Calculated properties

| Crystal | Space group | Case | Method | Remark | Result |
|---|---|---|---|---|---|
| the gas-phase abstraction Rh(acac)(cod) + H → Rh(CH3C(O)CHC(CH2)O)(cod) + H2 | - | acac: acetylacetonate, cod: 1,5-cyclooctadiene | PBE0-D3(BJ)//ωB97X-D3(BJ) | the same calculation in ωB97M-V missed its lab check on activation energies | activation enthalpy at 298 K (from separated reactants, doublet path) 14.4 kJ/mol |
| gas-phase reaction SiF3(OEt) → SiHF3 + MeCHO | - | - | PBE0-D3(BJ) | not checked against measurements | activation enthalpy at 298 K (one step) 295.5 kJ/mol; activation entropy at 298 K and 1 bar (one step) -6 J/(mol K) |
| C | Fd-3m | interstitial Li, charge -1 | r2SCAN meta-GGA | - | distance from Li to C (the 6th to 7th nearest C) 1.83 Å; stretching force constant between Li and C (the 6th to 7th nearest C) 7.1 eV/Å²; distance from Li to C (the 8th to 9th nearest C) 1.89 Å; stretching force constant between Li and C (the 8th to 9th nearest C) 5.1 eV/Å² |
| 4H-SiC (P63mc) with a substitutional In concentration of 3.0×10²¹/cm³ (6.25% of Si lattice sites) | - | periodic array of neutral dopants, site beside 4 C (hexagonal), at the undoped r2SCAN lattice, site symmetry 3m, no spin-orbit coupling | HSE06 on r²SCAN geometries | not checked against measurements; another form is close in energy, and other methods may prefer it; its carriers are neither clearly free nor bound; the valence band edge is ill-defined | calculated mean energy of the minority-spin impurity band in the gap (above the valence band edge) 0.71 eV; calculated bottom of the minority-spin impurity band in the gap (above the valence band edge) -0.04 eV; calculated top of the minority-spin impurity band in the gap (above the valence band edge) 1.20 eV; filling of the minority-spin impurity band in the gap 22 %; share on In of the minority-spin impurity band in the gap 22 %; share on In's neighbors of the minority-spin impurity band in the gap 54 % |
| hexagonal GaN | - | V_{Ga}-Si_{Ga}, charge 0, spin 1, about C1 symmetry, nucleus: Ga with 4 N at 1.92 to 1.95 Å, 1.92 Å from the atom with the most spin | r²SCAN on HSE06 geometries | the ground state is unsure | quadrupole coupling eQVzz/h of ⁶⁹Ga 11.0 MHz; net spin on the atom (in its Voronoi cell) -0.007 electrons |
| a vacancy of N at the 180° domain wall on (11-20) in wurtzite AlN | - | the armchair inversion boundary, charge +3, one defect per 107 Å² of wall | HSE06 on r²SCAN+rVV10 geometries | not checked against measurements; uncorrected for its images' field, which can attract the wall | binding energy to the wall (positive if they attract) 0.288 eV; size of its energy difference between the two domains 0.000 eV |
| InGaZnO4 | P2/m, No. 10 | V_{Zn} defect, Ga and Zn ordered in rows, charge -2, atom: O with 2 Ga at 1.83 to 1.96 Å and 1 Zn at 1.91 Å, 2.1 Å from the defect | PBEsol ΔSCF on r²SCAN geometries | such values missed their lab check | core-level O 1s binding-energy shift (relative to the same site in the perfect crystal) -1.29 eV; core-level O 1s binding-energy shift (relative to the mean over O's sites in the perfect crystal) -1.19 eV |
| multilayer WSe2 (N = 5) with layer sequence AbA BcB AbA CaC AcA | - | sites lettered from the bottom, anions in capitals | optB86b-vdW | not checked against measurements | mean electrostatic potential at layer 2's atoms minus layer 1's (from the bottom) -39.2 mV; mean electrostatic potential at layer 3's atoms minus layer 2's (from the bottom) 49.1 mV; mean electrostatic potential at layer 4's atoms minus layer 3's (from the bottom) 49.9 mV; mean electrostatic potential at layer 5's atoms minus layer 4's (from the bottom) -8.2 mV |
| gas-phase dissociation ZrCp(NH2) → ZrCp + NH2 | - | - | PBE0-D3(BJ)//ωB97X-D3(BJ) | not checked against measurements; a ground state's spin is unsure | bond dissociation energy at 0 K 4.22 eV |
| P21/c monoclinic phase of Hf0.5Zr0.5O2 with Sb dopants at 12.5% of cation sites and charge-neutralizing O vacancies at 3.12% of sites | - | stress-free, one quasi-random Hf14Zr14Sb4O62 cell | r2SCAN meta-GGA | not checked against measurements | shortest edge of the pseudocubic cell 5.182 Å; middle edge of the pseudocubic cell 5.182 Å; longest edge of the pseudocubic cell 5.402 Å |
| coherent rutile TiO2/SnO2 multilayer with periodic (001) stacking | - | 5 and 1 cation planes in turn, stress-free, space group Cmcm | r²SCAN+rVV10 | not checked against measurements; the rutile cell can't hold a distortion that may lower it | share of O in the valence band edge 0.98; share of Ti in the conduction band edge 0.92; share of O in the conduction band edge 0.05 |
| splitting of ZrH(g) into atomic zirconium and atomic hydrogen | - | - | PBE0-D3(BJ)//ωB97X-D3(BJ) | not checked against measurements; a ground state's spin is unsure; an atom's spin-orbit lowering may be too small | bond dissociation energy at 0 K 2.81 eV |
| first saddle point on the pathway for aqueous-phase Si–N cleavage by HF in a Si(NHSiH3)(NH2)2–NHSiH3 cluster representing silicon nitride | - | 3 further explicit waters, etchant at 1 mol/L, associative path; at this point: Si-F forms | ωB97M-V/SMD//B3LYP-D4 | - | Si-N Wiberg bond order (bond to the leaving group) 0.80; intrinsic atomic orbital charge on the central Si 1.75 e; intrinsic atomic orbital charge on the leaving N -1.18 e; Si-F Wiberg bond order (forming bond) 0.16 |
| amorphous TiN with one Ti atom replaced by Ir | - | mean over sites | r2SCAN meta-GGA | a learned potential made the glass | Bader charge of Ir -0.06 e; Bader volume of Ir 18.9 Å³; magnetic moment of Ir 0.0 μB; distance from Ir to its nearest atom 2.02 Å |
| anatase TiO2 co-doped with 1 Y and 1 P on Ti sites per 8 formula units | - | lowest arrangement found, stress-free, space group Cm | r²SCAN+rVV10 | not checked against measurements; the anatase cell is partly reconstructed | share of O in the valence band edge 0.95; share of Ti in the conduction band edge 0.97 |
| amorphous SiO2 with 4.1 OH per 100 Å² of surface | - | reaction [C2H3O2]* + HfCl4 → Cl* + [C2H3O2]HfCl3 at a full inhibitor layer of acetic acid (bound by AcOH + OH* → C2H3O2* + H2O; 3.4 per nm²), less one molecule per cell,, 1.45 nm² cell, gas at 10 Pa | transition-state theory on r²SCAN+rVV10 | not checked against measurements; one patch of a glass that a learned potential made; the slab has a lower form; with estimated vibrations | log10 of the prefactor of the reaction from the adsorbed state in s⁻¹ (250 °C) 13.1; log10 of the rate constant of the reaction from the adsorbed state in s⁻¹ (250 °C) -1.3 |
| hydroxylated bixbyite In2O3(111) surface with 3.4 bridging OH/nm² | - | band of the antisymmetric Hf-Cl stretch of Cl bonded to Hf (mixed with the skeletal bend at In bonded to six O; antisymmetric In-O stretch of OH bonded to three In; the lower in wavenumber of 2 such; one mode per cell) at the reacting site after the step O-H* + HfCl4 → O-HfCl3* + HCl, 1.8 nm² cell | DFT (PBEsol) | not checked against measurements; the product may have lower forms; less sure, as it couples to atoms that were held | infrared intensity (per cell, field normal to the surface) 0.8 km/mol |
| hexafluorobutadiene adsorbed on a free monolayer of h-BN | - | coverage 0.74 per nm², intact | ωB97M-V//r²SCAN+rVV10 | not checked against measurements | adsorption energy (negative if bound) -0.47 eV |
| [1-210] symmetric tilt grain boundary with (30-34) boundary plane in hcp Re | - | - | r2SCAN meta-GGA | not checked against measurements; may depend on the cell's size | work of separation to the crystal's plain, relaxed faces 5.76 J/m² |
| otherwise Cl-covered Ge(001)-2×1 | - | reaction GeH4(g) → GeH3* + H* (dissociative adsorption) at the two atoms of one dimer (bare Ge and bare Ge), 2.56 nm² cell | r²SCAN+rVV10 | not checked against measurements | adsorption energy before reaction (negative if bound) -0.65 eV; reaction energy (from the separated reactants to the product, at the best site found) -1.91 eV |
| (2×2)-O_hcp/Ru(0001) at θ_O = 0.25 | - | surface Ru atom (bonded to H and 9 Ru; 1.2 Å below the adsorbate-free surface's top heavy atom) beside adsorbed atomic H, coverage 0.99 per nm² | r²SCAN ΔSCF on r²SCAN+rVV10 geometries | - | core-level Ru 3d5/2 binding energy (from the Fermi level, calibrated to one measured line) 279.51 eV; core-level Ru 3d5/2 binding-energy shift (relative to the substrate's own line) -0.49 eV; initial-state part of the Ru 3d5/2 shift (relative to the substrate's own line) -0.41 eV; final-state (screening) part of the Ru 3d5/2 shift (relative to the substrate's own line) -0.08 eV |
| AlCl2F* → AlClF* + Cl* on Al/Ir-terminated IrAl(110) | - | - | r²SCAN+rVV10//rev-vdW-DF2 | the same calculation in rev-vdW-DF2 missed its lab check | activation barrier from the adsorbed reactant 0.34 eV; energy of the transition state relative to the gas-phase reactant -2.16 eV |
| LaNiIn | P-62m, No. 189 | r2SCAN structure | PBEsol + Boltzmann transport with a constant mean free path | the same calculation in r2SCAN missed its lab check; so anisotropic that a polycrystal's value can lie far from the mean | ordinary weak-field Hall coefficient at 295 K (negative if electron-like) (field along a) 1.09 ×10⁻¹⁰ m³/C; ordinary weak-field Hall coefficient at 295 K (negative if electron-like) (field along c) 6.10 ×10⁻¹⁰ m³/C; ordinary weak-field Hall coefficient at 295 K (negative if electron-like) (averaged over directions) 2.76 ×10⁻¹⁰ m³/C |
| gaseous Co(C6H10O)(C5H5) (C6H10O has SMILES C=CCOCC=C) | - | from the crystal with space group P21/c, 4 formula units per primitive cell | rev-vdW-DF2 | - | dipole moment 2.04 D; mean Co-C bond length 2.052 Å |
| 3C-SiC | F-43m, No. 216 | Zn_{i} defect, charge +2, no free-carrier scattering, 1e20 defects/cm³ | PBEsol (partly with r²SCAN force constants) + T-matrix and Boltzmann transport | the same calculation in r2SCAN missed its lab check on dopants that give free carriers; the defect's scattering is probably a little low | mean phonon-defect scattering rate from the force-constant change alone (2 THz) 0.12 ns⁻¹; mean phonon-defect scattering rate from the force-constant change alone (3 THz) 0.71 ns⁻¹; mean phonon-defect scattering rate from the force-constant change alone (4 THz) 2.7 ns⁻¹; mean phonon-defect scattering rate from the force-constant change alone (6 THz) 21 ns⁻¹; mean phonon-defect scattering rate from the force-constant change alone (8 THz) 99 ns⁻¹; mean phonon-defect scattering rate from the force-constant change alone (12 THz) 160 ns⁻¹ |
| Se–Nb pair (neutral atoms, isolated) | - | lowest electronic state found | scalar-relativistic r²SCAN | - | highest occupied orbital energy (0.7 Å apart) -3.31 eV; highest occupied orbital energy (0.8 Å apart) -3.30 eV; highest occupied orbital energy (0.9 Å apart) -3.33 eV; highest occupied orbital energy (1 Å apart) -3.45 eV; highest occupied orbital energy (1.1 Å apart) -3.44 eV; highest occupied orbital energy (1.2 Å apart) -3.36 eV |
| wurtzite CoO(0001) with 5.7 bridging OH per nm² (a model of native cobalt oxide) | - | reaction Ru(EtCp)2 → C14H17Ru* + H* (by C-H scission, and then H2O leaves to the gas; Ru(EtCp)2 = bis(ethylcyclopentadienyl)ruthenium) at a full inhibitor layer of acetylacetone (enol) (bound by Hacac + OH* → C5H7O2* + H2O; 2.8 per nm²), less one molecule per cell,, 1.40 nm² cell, gas at 10 Pa | transition-state theory on r²SCAN+rVV10 | not checked against measurements; an unconfirmed saddle; with estimated vibrations | Arrhenius activation energy of the reaction from the adsorbed state (250 °C) 1.09 eV; log10 of the prefactor of the reaction from the adsorbed state in s⁻¹ (250 °C) 12.8; log10 of the rate constant of the reaction from the adsorbed state in s⁻¹ (250 °C) 2.3; log10 of the reverse rate constant in s⁻¹ (250 °C) 12.1; log10 of the reaction probability per collision (250 °C) -11.9 |
| aqueous cleavage of the Sn-O bond of Sn(OH)3-OGa(OH)2(H2O) (a cluster model of an oxide of In, Ga, Zn or Sn, such as IGZO or ITO) by HF with H3O⁺ | - | 3 further explicit waters, etchant at 1 mol/L, its parts already together, a path on which the metal first binds the new group | PBE0-D3(BJ)/SMD//B3LYP-D4 | this method missed its lab check; the metal has fewer neighbors than in many solids, so may react far more easily than its film; the metal may hold too few waters; ωB97M-V's barriers on metals are below measured ones; forms with a further bridge, which can be much lower, were left out | Gibbs energy barrier at 25 °C (largest rise from the reactants or any minimum reached first) 48.0 kJ/mol; log10 of the Eyring rate per bond in s⁻¹ (25 °C, 1 mol/L of preassociated etchant) 4.4 |
| the reactant complex of the gas-phase reaction MoOF4 + SiCl(OSiH3)3 → MoOClF3 + SiF(OSiH3)3 | - | singlet; second reactant: a molecular model of a chloride; surface modeled: silica | PW6B95-D3(BJ)//ωB97X-D3(BJ) | not checked against measurements | enthalpy at 298 K relative to the separated reactants -56.4 kJ/mol |
| pristine W(110) compared to a-SiO2 with a surface OH density of 4.1 per nm² | - | initial uptake of MoOCl4 after the inhibitor aniline (100 Pa; a layer with a one-molecule gap in each cell wherever it stays), precursor at 10 Pa | transition-state theory on optB88-vdW//r²SCAN+rVV10 (no better than guessing on published processes) | r2SCAN+rVV10 missed its lab check on sticking probabilities; first steps on ideal surfaces, not a film's selectivity; one patch of a glass that a learned potential made; the slab has a lower form; this approach missed its lab check on selectivity; uptake on W(110) may be too high | log10 of the uptake rate on W(110) over that on SiO2 (250 °C) 1.1; log10 of the uptake rate on W(110) over that on SiO2 (400 °C) 1.9; log10 of the uptake rate on W(110) over that on SiO2 (550 °C) 2.4 |
| CH2NH* on Si-terminated t-MoSi2(112) | - | - | detailed balance with unit sticking on RPBE//rev-vdW-DF2 | the same calculation in rev-vdW-DF2 missed its lab check on binding energies | log10 of the desorption rate constant in s⁻¹ (200 °C) 6.4; log10 of the desorption rate constant in s⁻¹ (300 °C) 8.3; log10 of the desorption rate constant in s⁻¹ (400 °C) 9.6 |
| RhCp adsorbed on Rh(111) precovered with 7.9 CO per nm² | - | 1.01 nm² cell | RPBE//rev-vdW-DF2 | the same calculation in rev-vdW-DF2 missed its lab check on clean surfaces | formation energy (against Rh(s), CH4(g) and H2(g)) 6.66 eV; change in adsorption energy from the clean surface (positive if weaker) 0.44 eV |